| Crystal | Symmetry | Case | Functional | Energy of substitution [eV] |
|---|---|---|---|---|
| Si₂GeSn | R3m, #160 | substitutional B impurity at the Si site (BSi) (next to 1 Ge and 3 Sn), 1-in-14 replacement | DFT-LDA | 0.7 |
| indium gallium telluride (InGaTe₂) | R-3m, #166 | substitutional Pb impurity at the In site (PbIn), 1-in-7 replacement | PET-OMat-S (machine-learned potential) | 0.0 |
| barium silicide (BaSi₂) | P6/mmm, #191 | substitutional Y impurity at the Ba site (YBa), 1-in-12 replacement | DFT (PBEsol) | 0.1 |
| 2H-MoS₂ | - | substitutional Fe impurity at the Mo site (FeMo), 1-in-8 replacement | PBE+D3(BJ) | 2.8 |